{"formula": "Ca2SiO3Cl2", "sg": "No. 87", "xc": "HSE", "optical dielectric constant": 2.87, "optical refractive index": 1.69, "birefringence magnitude": 0.014, "reflectance in the transparent region below the gap": 0.066, "electronic polarizability [Å³ per formula unit]": 12.3}